r2SCAN+rVV10 predicts that MoP(0001)/Ti3Al(0001) has a separation work of 5.12 J m-2, a minimum atom–atom distance between film and substrate of 2.49 Å and a work function difference (MoP minus Ti3Al) of -0.19 eV.
r2SCAN+rVV10 predicts that LaH2(110)/LaMg(110) has a separation work of 1.50 J m-2, a minimum atom–atom distance between film and substrate of 2.43 Å and a work function difference (LaH2 minus LaMg) of -1.61 eV.
r2SCAN+rVV10 predicts that Te(10-10)/Ba2BiSbO6(11-20) has a separation work of 0.38 J m-2, a minimum atom–atom distance between film and substrate of 2.42 Å and an interface dipole of 0.29 eV.
r2SCAN+rVV10 predicts that Pt(111)/Sr-terminated SrVO3(001) (remark: this method failed its lab check) has an ideal work of separation (W_sep) of 1.36 J m-2, a work of adhesion (capped at twice the metal surface energy) of 1.36 J m-2 and a wetting angle of 111 degrees.